DFT results

Hf2IrPt4Au (P-62m) | r2SCAN meta-GGA | magnetic moment: 0.00 μB/atom
intermetallic PtBe (Cmcm, orthorhombic), (001) surface | GGA-PBE | surface energy: 1.65 J/m2
fourfold F beside Si in HfO2 at Δμ(O) = −1 eV | Our DFT code (r2SCAN, Freysoldt) (remark: Fermi level 2 eV below the conduction edge) | formation energy: 3.06 eV
potassium zinc telluride (K2ZnTe2) (Ibam, orthorhombic) | r2SCAN+rVV10 | volume: 34.7 Å³/atom
Hg4SF6 (P42/nmc, tetragonal), ion: F, by: vacancy, directions: 3 | r2SCAN (on a learned potential's structures, which DFT didn't relax again where its forces were small, with any size correction from that potential's own relaxations) | migration barrier for F by vacancies in all three directions: 0.26 eV
MgAl2Se4 (I-4), Mg on Al's site | the study of a defect (r2SCAN+rVV10, against HSE06's band edges, with one trapped carrier's self-interaction removed) | defect's formation energy in mid-gap, under the growth that favours it: 0.35 eV
cinnabar mercury(II) telluride | r2SCAN+D4 | formation energy: -0.16 eV/atom [experiment: HgTe (F-43m): formation enthalpy -7.6 kcal/mol (298 K)]
platinum ditelluride (P-3m1, trigonal) | vdW-DF-cx | formation energy: -0.38 eV/atom [experiment: formation enthalpy -14 kcal/mol (298 K)]
fourfold vacancy beside Nb and Mg in Y2O3 at Δμ(O) = −2 eV | HSE06 hybrid DFT | depth of the first electron: 2.82 eV | relaxation energy of the first electron: 1.21 eV | correlation energy U: 0.577 eV | binding energy: 0.952 eV
ZnGeP2S6 (P-31c, trigonal) | r2SCAN meta-GGA | density: 2.96 g/cm³ | energy above competing phases: 49 meV/atom | cohesive energy: 3.36 eV/atom
niobium-doped WSe2 with a dopant concentration of 10^20.5 cm⁻³, annealed at 800 °C after growth at 1100 °C, an anion share of 0.5 and a hydrogen partial pressure of 10^0 bar | HSE06 with PBEsol spin-orbit shift | acceptor level: 0.139 eV
lithium copper phosphide (Li2CuP) (P63/mmc, hexagonal) | r2SCAN meta-GGA | magnetic moment: 0.00 μB/atom
Al with 0.11% Ni, 200 nm grains and Σ5(310) boundaries | GGA-PBE | segregation energy: -0.867 eV
Au/GaP(110) | GGA-PBEsol | work of separation: 1.89 J/m² | pinning slope S: 0.083
half-Heusler LiMgAs | r2SCAN+rVV10 | density: 3.03 g/cm³ | energy above competing phases: -90 meV/atom | cohesive energy: 3.05 eV/atom
LaThSiI (P3m1, trigonal) | r2SCAN meta-GGA (remark: the magnetic order is undecided) | largest atomic moment: 0.06 μB | magnetisation: 0.00 T | size of the spin polarisation at Fermi level: 15 % | lead of parallel spins over the best other order: 1 meV per magnetic atom
palladium phosphide (Pd4P) (P-421c, tetragonal), (112) surface | RPBE | energy of CH4's fragments side by side in RPBE: 0.76 eV
Ba3AsN (P63/mmc) | r2SCAN+rVV10 | calculated least direct gap: 1.06 eV
lanthanum iron germanide (LaFe2Ge2) (I4/mmm, tetragonal), (001) surface | learned potential, on a structure that it relaxed and DFT didn't | adsorption energy of C by a learned potential, on a structure that it relaxed and DFT didn't: 1.80 eV | adsorption energy of O by a learned potential, on a structure that it relaxed and DFT didn't: -0.73 eV | adsorption energy of C less that of O by a learned potential, on a structure that it relaxed and DFT didn't: 2.54 eV
Th2N2BrCl (P4mm) | r2SCAN meta-GGA | formation energy: -2.33 eV/atom
ilmenite potassium metaantimonate | r2SCAN meta-GGA | magnetic moment: 0.00 μB/atom
osmium iridium boride (OsIr2B2) (I4/mmm, tetragonal) | r2SCAN meta-GGA | formation energy: -0.02 eV/atom
cesium rubidium fluoride (CsRbF) (P-3m1, trigonal) | vdW-DF3-opt2 | barrier to sliding: 0.10 meV/Å² | barrier to sliding, at the harder gap if there are two: 0.34 meV/Å²
(CH3)3Si–N(CC(F)(F)F)CC(F)(F)F at T = 100 °C | B3LYP-D3(BJ) | saddle energy on oxide: 0.88 eV | reaction energy on oxide: -0.76 eV
UScSi (P4/nmm), (001) surface | r2SCAN meta-GGA | work function: 3.16 eV
α-lithium metagallate | r2SCAN meta-GGA | hole self-trapping energy: 0.64 eV | depth of the self-trapped hole's level: 1.91 eV
sodium calcium arsenide (NaCaAs) (P4/nmm, tetragonal) | r2SCAN meta-GGA | calculated least direct gap: 1.50 eV
Th2Ru2Pb (Cmmm), (010) surface | PET-MAD, on structures that it relaxed and DFT didn't (remark: on the Th side of (010), nearest to Ru) | barrier to splitting gaseous N2 by a learned potential, which relaxed the structures: 0.10 eV | barrier to splitting adsorbed N2 by a learned potential, which relaxed the structures: 0.88 eV | transition-state energy for splitting N2 by a learned potential, which relaxed the structures: 0.10 eV | energy of N2's fragments side by side by a learned potential, which relaxed the structures: -1.48 eV
Ca2PCl (R-3m, rhombohedral) | r2SCAN+rVV10 | volume: 25.0 Å³/atom
AlGa3P4/Si heterojunction with anion–Si interface bonds and +0% strain in the Si | VASP (LAK) (remark: positive if it keeps its carrier in the second material) | valence band offset: 0.115 eV | conduction band offset: 0.969 eV
hexagonal delafossite YCuO2 | BEEF-vdW | calculated band gap: 2.72 eV [experiment: YCuO2 (phase not stated): optical gap 3.5 eV]
LiSiON (Pca21, orthorhombic) | r2SCAN meta-GGA | magnetic moment: 0.00 μB/atom